formula  space group  case  theory  remark  result
additional molybdenum atom in the amorphous La2O3 matrix  -  charge state +2, EF at midgap, averaged over the lowest-energy site of each cell  HSE06 on r2SCAN geometries  not checked against measurements; a learned potential made the glass; charge or spin leaves the guest in some cells; the glass settled further in some cells; this method may prefer other sites  solution energy referenced to the isolated Mo atom -4.18 eV
alpha-quartz SiO2  P3221  As on Si's site next to C on O's site, charge 0, spin 1/2, about C1 symmetry, nucleus: Si with 3 O at 1.60 to 1.63 Å and 1 C at 1.85 Å, 1.85 Å from the atom with the most spin  PBEsol on HSE06 geometries  -  ∫(ρ↑ − ρ↓) dV over the atom's Voronoi cell 0.029 electrons
otherwise H-covered Ge(001)-2×1  -  reaction Br* + H* → HBr(g) (recombinative desorption) at neighbouring atoms of two dimers in one row (Ge-Br and Ge-H), 2.56 nm² cell  r2SCAN+rVV10  this method missed its lab check on barriers; no saddle was found  barrier height 2.55 eV
zb-AlN supercell whose cation sublattice is 8.33% magnesium and whose anion sublattice is 8.33% oxygen  -  fully relaxed Al44Mg4N44O4 supercell, one special quasi-random structure  r2SCAN+rVV10  the same calculation in HSE06 missed its lab check  calculated energy gap (counting any defect levels) 3.69 eV
CH2CNH* → CH2CN* + H* on the Si-terminated CoSi2(111) surface  -  -  rev-vdW-DF2  -  N-H bond length in the transition state (breaking bond) 1.52 angstrom; imaginary frequency of the transition state (magnitude, rigid slab) 1292 1/cm; net adsorbate charge at the transition state from Bader analysis -2.01 e; E_ZPE(TS) − E_ZPE(IS) -0.18 eV
Cs adatom on free-standing bicrystalline graphene with a pentagon-heptagon tilt boundary, θ = 21.8°  -  initial adsorption site, periodic layer of 96 atoms per supercell  r2SCAN+rVV10  -  work function of the atom-bearing side 3.13 eV
rutile tin(IV) oxide  P4_2/mnm  substitutional nitrogen impurity at the oxygen site (N_O), charge +2, spin 1/2, about C1 symmetry, nucleus: Sn with 5 O at 1.94 to 2.44 Å and 1 N at 2.06 Å, 2.06 Å from the atom with the most spin  PBEsol on HSE06 geometries  this charge is never the stable one; the isotropic part lacks core polarization  ¹¹⁹Sn isotropic hyperfine parameter 284 MHz; ¹¹⁹Sn dipolar hyperfine coupling T (A∥ = a_iso + 2T) 2.14 MHz
adsorbate-free Rh(111)  -  C atom (bonded to O and 2 C, and to Rh of the surface; C-O 1.40 Å, C-C 1.44 to 1.50 Å, C-surface Rh 2.12 Å) of intact adsorbed acetylacetone (enol), coverage 1.01 × 10¹⁴ cm⁻²  r2SCAN ΔSCF on r2SCAN+rVV10 geometries  not checked against measurements  core-level C 1s binding-energy shift (relative to C bonded to O and 2 C in gaseous Hacac, 1.31, 1.38 and 1.49 Å from its heavy neighbours, after adding the adsorbate-free surface's work function) -2.02 eV; initial-state part of the C 1s shift (relative to C bonded to O and 2 C in gaseous Hacac, 1.31, 1.38 and 1.49 Å from its heavy neighbours, after adding the adsorbate-free surface's work function) 1.04 eV; final-state (screening) part of the C 1s shift (relative to C bonded to O and 2 C in gaseous Hacac, 1.31, 1.38 and 1.49 Å from its heavy neighbours, after adding the adsorbate-free surface's work function) -3.06 eV